First-principles data

Within rigid-ion Morse (force field), B4 MgO is found to have an incompressibility of 115 GPa. Experimentally, MgO (periclase, Fm-3m) has a bulk modulus of 163 GPa (adiabatic).

NbO₄W (Cmmm) (-0.5% uniaxial strain parallel to [010]) was studied in PBEsol, where its DOS within ~0.2 eV of E_F equals 0.474 states/eV per atom, its strain energy equals 0.508 meV atom⁻¹ and its tension-positive uniaxial stress equals -2.666 GPa.

Ge₂N₄Si (P2₁/m) (+1% uniaxial strain parallel to [100]) was studied in PBEsol, where its strain energy equals 0.723 meV atom⁻¹ and its tension-positive uniaxial stress equals 2.266 GPa.

Within PBE, ordered Sn₀.₂Ge₀.₈S (I4/mmm) is found to have a density of 4.404 g/cm³, a mean nearest-neighbour (NN) spacing of 2.571 angstrom, an a of 3.912 angstrom, a cell length c of 28.06 angstrom and an average nearest-neighbor distance at the 6-coordinate S site of 2.780 angstrom.

Within r²SCAN, BaSrZr2O6 (P4/mmm) (+1.5% biaxial strain in the (001) plane) is found to have a calculated band gap of 3.68 eV.

C₄Ge₂Pb₅Sn (P3m1) (at 1 GPa) was studied in LDA, where its DOS within ~0.4 eV of E_F equals 0.193 states/eV per atom.

Within revTPSS, ordered Cd₀.₆₂₅Zn₀.₃₇₅S₀.₅Se₀.₅ (Cm) (remark: doubtful: it includes the strain energy of another functional's geometry) is found to have a ΔE_f of -0.56 eV per atom.

Sr4GeSeTe4 (R3m) was studied in PW91, where its hole effective mass m_h* harmonically averaged over directions equals 0.513 m_e.

OS₅Y₄ (Cm) was studied in HSE06@PBE, where its calculated band gap equals 2.96 eV.

Within HSE06, ordered In₀.₅Al₀.₅As₀.₅Sb₀.₅ (Pmm2) (-0.75% (100) biaxial strain) is found to have a calculated direct band gap of 0.818 eV.

Within PBE, FeAlN2O8 (C2) is found to have an average nearest-neighbor distance at the 4-coordinate Fe site of 1.930 angstrom.

Within PBE, ordered MgS₀.₅Se₀.₂₅Te₀.₂₅ (P3m1) (biaxially strained by -4.5% in the (0001) plane, cell otherwise fixed) (remark: doubtful) is found to have a mean high-frequency relative permittivity of 4.743 and a zero-frequency electronic refractive index (directional average) of 2.178.

Within r²SCAN, MgZn4S5 (R3m) is found to have an a of 3.843 angstrom, a cell length c of 47.24 angstrom, a density of 3.679 g/cm³, a mean nearest-neighbour (NN) spacing of 2.342 angstrom, a shortest Zn–X distance (X in the first shell) of 2.330 angstrom and a maximum first-shell bond length around zinc of 2.350 angstrom.

Within r²SCAN, Mo₂N₆NbZr₃ (Cm) (+1% (010) biaxial strain) is found to have an a of 15.70 angstrom, a b-axis lattice constant of 3.088 angstrom, a cell length c of 5.770 angstrom, a density of 7.628 g/cm³, a mean nearest-neighbour (NN) spacing of 2.210 angstrom and a shortest Mo–X distance (X in the first shell) of 2.210 angstrom.

Within LDA, ordered PtS₀.₅Se₁.₅ (Pm) is found to have a DOS within ~0.4 eV of E_F of 0.240 states/eV per atom.

Within PBEsol, InGaAlP3 (P3m1) (-2% biaxial strain in the (0001) plane) (remark: doubtful) is found to have a mean high-frequency relative permittivity of 9.887 and a zero-frequency electronic refractive index (directional average) of 3.144.

Within PBE+D3(BJ), AuCuSn₂ (R3̄) (+2% (0001) biaxial strain) is found to have a DOS within ~0.4 eV of E_F of 0.334 states/eV per atom.

Fe₂MnNi₃ (C2/m) (-1% uniaxial strain parallel to [100]) was studied in PBEsol, where its magnetic moment equals 1.26 Bohr magnetons per atom.

rock-salt HfC (Fm-3m) was studied in PBEsol, where its volume per atom equals 12.2 Å^3/atom.

Within PBE, GeN₄Sn₂ (I4̄2d) is found to have a CBM effective mass of 0.09 m_e.

K3Ta2NbO9 (P4/mmm) (+2% biaxial strain in the (110) plane, other dimensions held) was studied in MACE-MPA-0 (machine-learned potential), where its strain energy equals 12.79 meV atom⁻¹ and its ⟨σ_∥⟩ (tension positive) equals 7.447 GPa.

ordered In₀.₅Al₁.₅O₃ (R32) (+2% (0001) biaxial strain) was studied in PBE, where its calculated direct band gap equals 3.501 eV.

Within PBEsol, rock-salt InP (Fm3̄m) is found to have a ΔE_f of -0.03 eV per atom. Experimentally, InP (F-43m) has a formation enthalpy of -88.7 kJ/mol, or -0.46 eV/atom (298 K).

Within rev-vdW-DF2, O₄PbSn₃ (Cm) is found to have an average nearest-neighbor distance at the 2-coordinate Pb site of 2.319 angstrom.